First-principles data

Calculations on Te₂GeO₆ (P2₁/c, No. 14) with PBEsol yield a calculated band-gap energy of 3.69 eV.
Calculations on Si₂GeO₆ (C222, No. 21) with HSE06@PBE yield a calculated band-gap energy of 6.38 eV.